When a neutral aluminum-on-nickel antisite defect (Al_Ni) in CoNi₂CuAl₄ in #166 (32-site supercell, all Δμ = 0 relative to the elemental phases) is calculated with r²SCAN-L (remark: doubtful: it includes the strain energy of another functional's geometry), the E_f is 1.97 eV.
When a substitutional chlorine impurity at the oxygen site (Cl_O) in kusachiite (copper bismuth oxide) (1/16 substitution) is calculated with DFT-HSE06 (remark: not the ground state; doubtful), the theoretical maximum bandgap in the neighbourhood of the Fermi energy is 1.174 eV. Experimentally, Bi2CuO4 (P4/ncc) has a band gap of 1.8 eV (p-type).
We ran DFT-HSE06 on a neutral vacant lanthanum site (Vac_La) (site 5 of 5) in MgLa₁₄Bi in #123 (32 atoms/cell) and found that its DOS within ~0.4 eV of EF is 1.081 states/eV per atom.
When the (010) surface of CdZnTe2 in Pmc21 (7.7 Å film) is calculated with SOGGA, the ionization potential (IP) is 5.13 eV.
We ran DFT-HSE06 on CsKSe in #129 and found that its volume per atom is 40.5 Å^3/atom.
We ran DFT (LDA) on a neutral P vacancy (site 2 of 4) in In2Ga3P4As in Imm2 (30-atom cell) and found that its theoretical energy of the lowest unoccupied state relative to the highest occupied state is 0.000 eV.
We ran DFT-HSE06 on a substitutional cadmium impurity at the copper site (Cd_Cu) in PtCuZn₃ in #15 (1/6 substitution) and found that its substitution energy is 0.43 eV.
When WFePt₂ in #139 is calculated with EAM (force field), the volume per atom is 14.5 Å^3/atom.
When a neutral vacant gold site (Vac_Au) in Ba₂AgAuAs₂ in #187 (24 atoms/cell) is calculated with DFT (LDA), the DOS within ~0.4 eV of EF is 0.215 states/eV per atom.
We ran DFT-HSE06 on the (100) surface of CaNbO3 in Pnma (5.6 Å film) and found that its DOS within ~0.2 eV of EF is 0.319 states/eV per atom.
We ran DFT-r2SCAN on RuNi₂Al₃ (101) in #123 (11.2 Å thin film) and found that its theoretical band gap is 0.00 eV.
We ran DFT-PBEsol on HfZrC (11-20) in #156 (4.9 Å thin film) and found that its specific surface energy is 2.52 J/m2.
We ran DFT (LDA) on MgCdZn₂Se₂S₂ in #8 (remark: doubtful: it includes the strain energy of another functional's geometry) and found that its E_form is -0.84 eV per atom.
We ran DFT-r2SCAN on V₂Fe₃Al in #123 and found that its lowest zone-centre optic mode frequency (negative when imaginary) is 155.3 cm⁻¹.
When neptunium trichloride (NpCl₃) in #176 is calculated with DFT-PBEsol, the largest single-site spin moment (m_max) is 3.699 μB.
When a substitutional phosphorus impurity at the selenium site (P_Se) (site 1 of 2) in Pd₅Se₄ in #14 (1/16 substitution) is calculated with DFT-r2SCAN, the DOS within ~0.4 eV of EF is 0.434 states/eV per atom.